Simulation summary

Calculations on a Cl atom (in Cl3Si; bonded to Si; accepting an H bond from O; one of 3 alike) of the adsorbed product of the step O-H* + SiCl4 → O-SiCl3* + HCl on hydroxylated α-Al2O3(0001), with 15.3 bridging OH per nm² (coverage 0.73 per nm²) with HSE06 ΔSCF on r2SCAN+rVV10 geometries (remark: not checked against measurements; the product may have lower forms) yield an EB(Cl 2p3/2) − EB(Cl 2p3/2, Cl bonded to Si in SiCl₄ gas) of -2.10 eV.
With RPBE//rev-vdW-DF2, we obtain for the surface step RuF3(ads) → RuF2(ads) + F(ads) on CsCl-structured RuSi(110) with mixed Ru/Si termination a forward barrier Ea,fwd, referenced to the adsorbed reactant of 0.18 eV.
Calculations on gaseous Ga(SH) (name: (sulfanyl)gallium) with binary-encounter-Bethe (BEB) theory on Hartree-Fock orbitals with an ωB97M-V threshold (remark: not checked against measurements) yield a maximum total electron-impact ionization cross section of 7.69 Å² and an energy of the electron-impact ionisation cross-section maximum of 59 eV.
Calculations on the reaction MoI2* → MoI* + I* on Si-terminated Mo3Si(110) with harmonic transition-state theory on RPBE//rev-vdW-DF2 yield a 200 °C forward rate constant, log10(k/s⁻¹) of 9.2, a 300 °C forward rate constant, log10(k/s⁻¹) of 9.8, a 400 °C forward rate constant, log10(k/s⁻¹) of 10.2 and a base-10 logarithm of the per-site reverse rate constant in s⁻¹ at 300 °C and unit coverages of 11.3.
Calculations on the gas-phase ligand-exchange reaction MoO₂Br₂ + AlI₃ → MoO₂BrI + AlBrI₂ with PW6B95-D3(BJ)//ωB97X-D3(BJ) (remark: not checked against measurements) yield a 298 K reaction enthalpy of -5.7 kJ/mol.
Calculations on XeF₂ on unpassivated, bare Pt(111) (adsorbed as the whole molecule, 0.94 per square nanometre) with r2SCAN+rVV10 (remark: a lower site may have been missed; at best metastable, as a reacted form is lower in r2SCAN+rVV10) yield a Bader charge on the adsorbate (net, positive for electron loss) of -0.05 e and an adsorption-induced work function change of -0.24 eV.
With HSE06, we obtain for free-standing 2H-MoS₂ monolayer with an adsorbed H atom (remark: such values missed their lab check) a (+1/0) charge transition level above the VBM of 1.30 eV, a (+1/0) charge transition level below the CBM of 0.93 eV, a vacuum-referenced (+1/0) charge transition level of -5.08 eV, a (0/−1) charge transition level above the VBM of 2.12 eV, a (0/−1) charge transition level below the CBM of 0.10 eV and a vacuum-referenced (0/-1) charge transition level of -4.26 eV.
With optB88-vdW//rev-vdW-DF2, we obtain for the reaction of adsorbed Mo(NH₂)I₃ with adsorbed H to produce adsorbed Mo(NH₂)I₂ and HI on the Mo/N-terminated (001) surface of β-Mo₂N (remark: this method puts whole depositions too far uphill; the program warned about an electronic state; close to its periodic image, so may depend on the cell's size) a surface reaction energy ΔE, each adsorbate in its own cell of 1.85 eV.
With rev-vdW-DF2//r2SCAN+rVV10, we obtain for the reaction HfCl4 → HfCl3* + Cl* at a full inhibitor layer of methanethiol (bound by MeSH → CH3S* + ½ H2; 6.3 per nm²) on clean Ru(0001) (supercell area of 1.57 nm²) (remark: not checked against measurements; an unconfirmed saddle) a transition-state level, with the zero of energy at the separated reactants of -0.14 eV, an activation barrier from the adsorbed state of 0.61 eV and a transition-state energy difference between the inhibited and uninhibited surfaces (inhibited − uninhibited, each at its best site) of 2.18 eV.
Calculations on the reaction Cl* + H* → HCl(g) (recombinative desorption; both atoms leave one Ge atom) with both atoms from the first of two neighbouring top atoms that aren't dimerised (GeH-Cl and GeH-H) on Ge(001)-2×1:H (otherwise fully H-covered) at +1.5% in-plane strain (surface supercell of 2.64 nm²) with transition-state theory on HSE06-D3(BJ)//r2SCAN+rVV10 (remark: r2SCAN+rVV10 missed its lab check on barriers) yield a decadic logarithm of the kinetic constant for passing over the barrier, k in s⁻¹, at 300 °C of -3.4, a decadic logarithm of the kinetic constant for passing over the barrier, k in s⁻¹, at 400 °C of -0.8 and a decadic logarithm of the kinetic constant for passing over the barrier, k in s⁻¹, at 500 °C of 1.1.
Calculations on Ti migration by the vacancy mechanism in CoSi2 (Fm-3m) (on Co's site, paired with a vacancy of Co) with optB86b-vdW on r2SCAN geometries (remark: not checked against measurements) yield a vacancy–solute binding energy, positive for attraction of 1.29 eV.
Calculations on the perovskite polymorph of BaZrO₃ (pseudomorphic (111) layer, equibiaxial strain 0%, crystal symmetry C2/m) with r2SCAN+rVV10 (remark: not checked against measurements; its symmetry isn't settled) yield a mean Ba–X distance (X = bonded atom) of 2.960 angstrom, a minimum Ba bond distance d_min of 2.889 angstrom, a CN_eff(Ba) of 11.9, a largest deviation of Ba from its ideal lattice site of 0.00 angstrom, a mean Zr–X distance (X = bonded atom) of 2.098 angstrom and a minimum Zr bond distance d_min of 2.098 angstrom.